First-principles data

* excess Bi atom in non-crystalline Ti42C17N41, initially placed in the largest voids and relaxed, averaged over sites: r2SCAN (remark: a learned potential made the glass) Bi Bader charge at the local minimum 0.45 e, volume assigned to bismuth at rest by Bader partitioning of the charge density 25.1 Å3, magnetic moment of Bi at its equilibrium site 0.0 μ_B, nearest-neighbor distance of Bi in the relaxed structure 2.31 angstrom
* one Bi atom on free-standing monolayer 1H-WS2 with two S vacancies, one in each face and as close as they can be, where it lands: r²SCAN+rVV10 net atomic charge of Bi from Bader analysis 0.28 e, Bi magnetic moment (Hirshfeld) 0.32 μ_B, total magnetisation 1 μ_B, minimum Bi–W separation 2.88 angstrom
* excess Bi atom in non-crystalline SiO2, defect charge 0, ensemble average over cells: r2SCAN (remark: a learned potential made the glass) q_Bader(Bi) at the starting point of migration 0.12 e, total magnetic moment in the initial state of migration 3 μ_B, closest-atom distance from Bi at the starting site for migration 3.42 angstrom, lattice strain energy of the amorphous network before the migration jump 0.03 eV
* AlN (space group P63mc), Bi on N's site at the inversion domain boundary of the type IDB* on (10-10), charge 0: r2SCAN net atomic charge of Bi from Bader analysis, site nearest the fault plane -2.17 e, shortest interatomic distance from Bi at the site adjacent to the fault plane (closest site) 2.362 angstrom, Bader charge of Bi far from the fault -2.13 e, shortest interatomic distance to Bi at a site far from the fault 2.388 angstrom, relaxation volume far from the fault 25.9 Å3
* single Bi atom on a freestanding h-BN monolayer with a tetravacancy made by removing one boron atom and its three nearest neighbours, at its landing site: r²SCAN+rVV10 net atomic charge of Bi from Bader analysis 0.09 e, Bi magnetic moment (Hirshfeld) 0.77 μ_B, total magnetisation 1 μ_B, minimum Bi–B separation 2.33 angstrom
* Pt (space group Fm-3m), Bi on Pt's site at the top of the slip by 1/6[11-2] on (111): r2SCAN net atomic charge of Bi from Bader analysis, site nearest the fault plane 1.05 e, shortest interatomic distance from Bi at the site adjacent to the fault plane (closest site) 2.83 angstrom, Bader charge of Bi far from the fault 1.07 e, shortest interatomic distance to Bi at a site far from the fault 2.828 angstrom, relaxation volume far from the fault 8.3 Å3